| crystal | space group | method | theoretical band gap [eV] |
|---|---|---|---|
| MgZrO$_{3}$ | #161 | DD-r2SCANH with spin-orbit coupling | 7.60 |